First-principles data

Formula; Space group; Theory; Reflectivity for light of wavelength 450 nm [%]; Reflectivity for light of wavelength 550 nm [%]; Reflectivity for light of wavelength 633 nm [%]; Reflectivity for light of wavelength 650 nm [%]
BaPtSn2Ge (barium platinum tin germanide); I4mm, #107; r²SCAN; 55; 55; 53; 53